rhombohedral CaAgAu4In2 (R-3m); r²SCAN; 400–700 nm absorption cross section per volume of a sphere in water in the small-particle limit 20 μm²/μm³; 700–1350 nm absorption cross section per volume of a sphere in water in the small-particle limit 2.5 μm²/μm³